DFT results

With r2SCAN+D3, we obtain for Y(NH$_2$)$_3$ (R3c) a formation energy ΔE$_{cp}$ relative to the most competing phases of 10 meV per atom.
Calculations on Ti$_2$Mo$_3$Si$_3$ (P1) with r2SCAN+rVV10 yield a formation energy ΔE$_{cp}$ relative to the most competing phases of -20 meV per atom and a Fermi-level density of states of 0.59 per eV per atom.